Computed values

Within rSCAN, cubic LuHgSn [F-43m] is found to have a DOS within ~0.2 eV of E_F of 0.593 states/eV per atom and an average Fermi velocity of 6.222 10⁵ m/s.
orthorhombic CaCdZn [Ima2] (under biaxial strain of +3% in the (001) plane) was studied in WC, where its DOS within ~0.2 eV of E_F equals 0.609 states/eV per atom.
hexagonal Pd₂Ge [P6₃/mmc] was studied in r2SCAN, where its DOS within ~0.2 eV of E_F equals 0.482 states/eV per atom.
tetragonal ordered CdS₀.₅Se₀.₅ [P4/mmm] was studied in LDA (remark: doubtful), where its DOS within ~0.2 eV of E_F equals 0.158 states/eV per atom.
trigonal SnMoS₃Te [P3m1] was studied in r2SCAN+rVV10, where its DOS within ~0.2 eV of E_F equals 0.389 states/eV per atom.
Within PBE, tetragonal MnFePd₃Ni₃ [P-4m2] (+1% [110] uniaxial strain, lateral dimensions fixed) is found to have a DOS within ~0.2 eV of E_F of 0.691 states/eV per atom, a spin polarization P close to the Fermi level of -55.39 %, a largest single-site spin moment (m_max) of 3.618 μB, a strain energy of 1.193 meV per atom and a uniaxial stress σ (positive in tension) of 2.833 GPa.
rhombohedral Pb₅C₃Ge₂ [R3m] was studied in PBEsol, where its DOS within ~0.2 eV of E_F equals 0.279 states/eV per atom.
Within revPBE, orthorhombic TiTaRe₂ [Pmmm] (under biaxial strain of +2% in the (010) plane) is found to have a DOS within ~0.2 eV of E_F of 0.508 states/eV per atom.